We ran r2SCAN on Sc5Bi in Cmmm and found that its mean Bader charge (Bi) is -2.05 e.
When SrIn(BF₄)F₂ in P1, #1 is calculated with r²SCAN+rVV10, the mean Bader charge (Sr) is 1.73 e, the mean Bader charge (In) is 0.89 e, the mean Bader charge (B) is 2.52 e and the mean Bader charge (F) is -0.86 e.
When K₂AgPdF₆ in Fm3̄m, #225 is calculated with r2SCAN, the interband ε2 (3 eV) is 1.2 and the interband ε2 (5 eV) is 0.39.
When LiCu₅Br₆ in P3m1, #156 is calculated with r²SCAN+rVV10, the electron effective mass is 0.33 m_e.
We ran r2SCAN on Sc8Si3AsTe4 in R-3m and found that its plasma frequency is 2.76 eV, its rms Fermi velocity is 5.68 ×10⁵ m/s, its resistivity times mean free path is 37.2 ×10⁻¹⁶ Ω m², its lowest plasma frequency is 2.46 eV, its highest plasma frequency is 2.89 eV and its resistivity times mean free path along best axis is 34.6 ×10⁻¹⁶ Ω m².
We ran r2SCAN on Sc₂Ru₅GaSi₂ in P4/mbm, #127 and found that its quadrupole coupling size (Ga) is 15.0 MHz, its highest NQR line (Ga) is 7.52 MHz, its field gradient Vzz (Si) is 0.65 ×10²¹ V/m² and its field gradient's asymmetry (Si) is 0.87.
When Y₆SnBi₂Te₃ in C2/m, #12 is calculated with r²SCAN+rVV10, the elastic constant (C44) is 65.4 GPa, the elastic constant (C55) is 30.7 GPa, the elastic constant (C66) is 27.1 GPa, the elastic constant (C15) is 17.6 GPa, the elastic constant (C25) is -8.9 GPa and the elastic constant (C35) is -7.0 GPa.
We ran r2SCAN on BaRh₃GeB in Cmcm, #63 and found that its permittivity at 633 nm (ε1) is 2.8 and its permittivity at 633 nm (ε2) is 18.
We ran r²SCAN+rVV10 on C₇H₄ONBr in P2₁, #4 and found that its electron effective mass is 8.90 m_e.
When In₂ZrI₄Cl₂ in C2/m, #12 is calculated with r²SCAN+rVV10, the hole density of states mass is 3.2 m_e, the effective density of valence states at 300 K is 1.5e+20 per cm³ and the distance to the next valence band is 0.15 eV.
We ran r2SCAN on ordered Hf₀.₅Zr₀.₅Ni₂ in F4̄3m, #216 and found that its plasma frequency is 3.21 eV, its rms Fermi velocity is 2.60 ×10⁵ m/s and its resistivity times mean free path is 13.1 ×10⁻¹⁶ Ω m².
When TiFeCoGe in F4̄3m, #216 is calculated with r2SCAN, the states at the Fermi level per eV per atom of its element (Ti 3d) is 0.23, the states at the Fermi level per eV per atom of its element (Fe 3d) is 0.33, the states at the Fermi level per eV per atom of its element (Co 3d) is 0.31, the states at the Fermi level per eV per atom of its element (Ge 4s) is 0.009 and the states at the Fermi level per eV per atom of its element (Ge 4p) is 0.12.
When Sc10Sn3Bi3 in P-62m is calculated with r2SCAN, the nearest neighbours (Sc–Sn) is 2.90 Å, the nearest neighbours (Sc–Bi) is 2.92 Å and the nearest neighbours (Sc–Sc) is 2.95 Å.
We ran r2SCAN on Hf₃Ti₂Zn in Cmmm, #65 and found that its states at Fermi level with spin-orbit coupling is 0.94 per eV per atom and its cohesive energy with spin-orbit coupling is 4.83 eV/atom.
When Rb₂Ag₂VTe₄ in C222, #21 is calculated with r²SCAN+rVV10, the sizes of spin moments (with spin-orbit coupling, V) is 1.42 μB and the net spin moment (with spin-orbit coupling) is 1.02 μB per formula unit.
When Na₇Al₃O₈ in P1̄, #2 is calculated with r2SCAN, the formation energy is -2.4 eV/atom.
When Li₃CoMnO₆ in C2, #5 is calculated with r²SCAN+U, the effective density of valence states at 300 K is 9e+19 per cm³, the distance to the next valence band of its spin is 0.31 eV and the distance to the valence top of the other spin is 0.49 eV.
We ran HSE06 on KNi4(PO4)3 in Pnnm and found that its sizes of the largest moments within atomic spheres (Ni) is 1.72 μB.
When LiScP2S6 in P-31c is calculated with r²SCAN+rVV10, the hole mass (in the ab plane) is 2.7 m_e and the hole mass (along c) is 1.4 m_e.
We ran r2SCAN on BaAl2P2 in P21/m and found that its energy above hull is 55 meV/atom, its cohesive energy is 4.07 eV/atom and its density is 3.47 g/cm³.
When CuSbSe in Pnma, #62 is calculated with r2SCAN, the electrons per atom (filled shells, Cu 3d) is 9.8, the band centre from the Fermi level (filled shells, Cu 3d) is -2.69 eV, the electrons per atom (filled shells, Sb 5s) is 1.7, the band centre from the Fermi level (filled shells, Sb 5s) is -9.95 eV, the electrons per atom (filled shells, Sb 5p) is 3.1 and the band centre from the Fermi level (filled shells, Sb 5p) is -4.06 eV.
We ran r²SCAN + SOC on BaFeIrAs₂ in I4̄m2, #119 and found that its magnetic anisotropy constant is 14.0 MJ/m³ and its magnetic anisotropy energy is 9.3 meV per magnetic atom.
When BaSrCu₂Ge₂ in P3̄m1, #164 is calculated with r2SCAN, the formation energy is -0.4 eV/atom.
We ran r2SCAN on Y₂Sc₃ in R3̄m, #166 and found that its colour CIELAB (L*) is 75, its colour CIELAB (a*) is 2, its colour CIELAB (b*) is 4 and its colour CIELAB (C*) is 4.